Calculated properties

According to HISS, a Ga vacancy with added H near the interface of amorphous SiO2 on amorphous InGaZnO4 (model 2) (at a depth of 2.4 Å in amorphous InGaZnO₄ from interface 1) (remark: one site in one model; a metastable level in HSE06; includes a wider rearrangement of the stack; its depth differs with its charge; the same calculation in HSE06 missed its lab check) has a thermodynamic transition level ε(-1/-2) relative to the valence band maximum of amorphous InGaZnO₄ of 1.72 eV.

At the TASK level, interstitial-type O defect near the boundary of non-crystalline Al₂O₃ on non-crystalline InGaZnO₄ (2.3 Å into the amorphous Al2O3 from interface 1, bonded to 1 Al + 1 In + 1 O at charge +1, bonded to 2 Al + 1 In at charge -2) (remark: one site in one model; the glass itself may hold the carrier; includes a wider rearrangement of the stack; not converged with the cell's size; the same calculation in HSE06 missed its lab check) shows a thermodynamic transition level ε(0/-2) relative to the valence band maximum of amorphous InGaZnO₄ of 0.65 eV.